DFT results

ωB97M-V//ωB97X-D3(BJ) gives the gas-phase dissociative ionization e⁻ + SnMe3(OSiH3) → SnMe3 + SiH3O⁺ (rearranged) + 2 e⁻ (remark: not checked against measurements) a thermochemical onset at 0 K of 10.50 eV.
PBE0-D3(BJ)//ωB97X-D3(BJ) predicts that the gas-phase dissociative electron attachment e⁻ + InCl2(NMe3) → InCl(NMe3)⁻ + Cl (remark: not checked against measurements) has a thermochemical onset at 0 K of 2.21 eV.
B2GP-PLYP-D3(BJ)//ωB97X-D3(BJ) gives the gas-phase ionizing electron–HSCH2CH2SH collision yielding H + HSCHCH2SH⁺ + 2e with the ion in a rearranged structure (parent molecule: 1,2-ethanedithiol) (remark: not checked against measurements) a thermochemical onset at 0 K of 10.73 eV.
PBE0-D3(BJ)//ωB97X-D3(BJ) predicts that the gas-phase EI fragmentation OsI4 + e⁻ → [OsI3]⁺ + I + 2e⁻ (remark: not checked against measurements) has a thermochemical onset at 0 K of 10.16 eV.
CCSD(T)//ωB97X-D3(BJ) predicts that the gas-phase dissociative ionization e⁻ + SnH2(thf) → SnH2⁺ (as loosely held pieces) + THF + 2 e⁻ (thf: tetrahydrofuran) (remark: not checked against measurements) has a thermochemical onset at 0 K of 8.49 eV.
ωB97M-V//ωB97X-D3(BJ) gives the process e⁻ + VO2(OH) → VO2⁻ + OH (DEA, gas phase) (remark: not checked against measurements; unsure, as CCSD(T) disagrees) a thermochemical onset at 0 K of 2.53 eV.
r2SCAN-D4//ωB97X-D3(BJ) gives the gas-phase dissociative electron attachment e⁻ + 2-C4F8 → CF3CFCCF3 + F⁻ (parent molecule: (E)-octafluoro-2-butene) (remark: not checked against measurements) a thermochemical onset at 0 K of 1.64 eV.
PBE0-D3(BJ)//ωB97X-D3(BJ) gives electron attachment to an isolated Nb(SiH3)Cl4 molecule with dissociation into neutral NbCl4 and the SiH3⁻ anion (remark: not checked against measurements) a thermochemical onset at 0 K of 0.07 eV.
ωB97M-V//ωB97X-D3(BJ) gives the gas-phase dissociative electron attachment e⁻ + GaMe2(NSi2H6) → GaMe(NSi2H6) + CH3⁻ (remark: not checked against measurements) a thermochemical onset at 0 K of 3.22 eV.
r2SCAN-D4//ωB97X-D3(BJ) predicts that the gas-phase electron-impact dissociative ionization e + V(SH)3 → V(SH)2⁺ + SH + 2e (remark: not checked against measurements) has a thermochemical onset at 0 K of 10.92 eV.
B2GP-PLYP-D3(BJ)//ωB97X-D3(BJ) predicts that the gas-phase electron-impact dissociative ionization e + Ni(CO)2(N2) → Ni(CO)(N2)⁺ + CO + 2e (remark: not checked against measurements; the double hybrid and the other functionals disagree) has a thermochemical onset at 0 K of 10.44 eV.
CCSD(T)//ωB97X-D3(BJ) predicts that electron attachment to an isolated Hf(SH)3 molecule with dissociation into neutral Hf(SH)2 and the SH⁻ anion (remark: not checked against measurements) has a thermochemical onset at 0 K of 1.53 eV.
ωB97M-V//ωB97X-D3(BJ) predicts that the gas-phase dissociative electron attachment e⁻ + Te(SiMe3) → Te + SiMe3⁻ (remark: not checked against measurements) has a thermochemical onset at 0 K of 2.05 eV.
B2GP-PLYP-D3(BJ)//ωB97X-D3(BJ) predicts that the O-loss channel forming AlCl2⁻ in DEA to gaseous AlOCl2 (remark: not checked against measurements) has a thermochemical onset at 0 K of 2.24 eV.
ωB97M-V//ωB97X-D3(BJ) gives the gas-phase ion-pair formation e⁻ + AlMe(dmae) → AlMe⁺ + dmae⁻ + e⁻ (dmae: 2-dimethylaminoethoxo) (remark: not checked against measurements) a thermochemical onset at 0 K of 9.87 eV.
B2GP-PLYP-D3(BJ)//ωB97X-D3(BJ) predicts that the gas-phase dissociative electron attachment e⁻ + WCl5(OiPr) → WCl5 + OiPr⁻ (remark: not checked against measurements) has a thermochemical onset at 0 K of 1.51 eV.
ωB97M-V//ωB97X-D3(BJ) gives the gas-phase dissociative ionization e⁻ + AlMeI2 → AlMeI⁺ + I + 2 e⁻ (remark: not checked against measurements) a thermochemical onset at 0 K of 10.14 eV.
PBE0-D3(BJ)//ωB97X-D3(BJ) gives the gas-phase ion-pair formation e⁻ + ZnEt2(SMe2) → ZnEt(SMe2)⁺ + C2H5⁻ + e⁻ (remark: not checked against measurements) a thermochemical onset at 0 K of 8.06 eV.
r2SCAN-D4//ωB97X-D3(BJ) predicts that the gas-phase dissociative ionization e⁻ + GaMe3(SMe2) → GaMe2(SMe2) + CH3⁺ + 2 e⁻ (remark: not checked against measurements) has a thermochemical onset at 0 K of 13.14 eV.
ωB97M-V//ωB97X-D3(BJ) predicts that electron attachment to an isolated BH(OH) molecule with dissociation into neutral BH and the OH⁻ anion (remark: not checked against measurements) has a thermochemical onset at 0 K of 3.82 eV.
r2SCAN-D4//ωB97X-D3(BJ) gives the dissociative (e,2e) reaction of gas-phase SiHClBr2 leading to neutral SiHBr2 and the Cl⁺ ion (remark: not checked against measurements) a thermochemical onset at 0 K of 17.52 eV.
CCSD(T)//ωB97X-D3(BJ) gives loss of neutral OH on electron ionization of gas-phase Si(OH) to leave Si⁺ and 2 free electrons (remark: not checked against measurements) a thermochemical onset at 0 K of 13.14 eV.
PBE0-D3(BJ)//ωB97X-D3(BJ) gives the gas-phase dissociative ionization e⁻ + SiF3(NMe2) → SiF3⁺ + NMe2 + 2 e⁻ (remark: not checked against measurements) a thermochemical onset at 0 K of 13.55 eV.
PBE0-D3(BJ)//ωB97X-D3(BJ) predicts that the gas-phase dissociative ionization e⁻ + Me2CO → CH3CO + CH3⁺ + 2 e⁻ (parent molecule: acetone) has a thermochemical onset at 0 K of 13.51 eV.